Computed values

grain-boundary diffusion of Ru along the Σ11 (113)[1$\bar{1}$0] symmetric tilt boundary of fcc Ir; PBEsol (remark: the same calculation in r2SCAN missed its lab check); migration barrier of the pair of substitutional Ru and a vacancy on Ir sites (along [1-10]) 1.33 eV; migration barrier of the pair of substitutional Ru and a vacancy on Ir sites (along [33-2]) 2.69 eV